Within DFT (r2SCAN), an O atom (bonded to 3 In and 1 Zn; 2.94 Å from the defect) at interstitial H (charge +1; as a hydroxyl; nearest metals Zn at 2.3 Å, Zn at 2.3 Å, In at 2.5 Å, In at 2.6 Å and In at 2.7 Å) in In-Zn-O in the amorphous phase (In:Zn at. ratio 5:1) (remark: not checked against measurements; a learned potential made the glass; without the cell's charged background, about 0.2 eV higher per unit of positive charge; with the core hole its sign may differ) is found to have an initial-state O 1s core-level binding energy shift relative to the O average in the defect-free film of -0.12 eV and an initial-state contribution to the O 1s binding energy shift, referenced to the same atom with no defect present of 0.11 eV.